Compound & Space group & Case & Theory & E(lowest unoccupied d) − E_CBM (G₀W₀/HSE06) [eV] \\
\hline
MgFe2O3 & C2/c & start: HSE06 & spin-polarised G₀W₀@HSE06 & 0.75 \\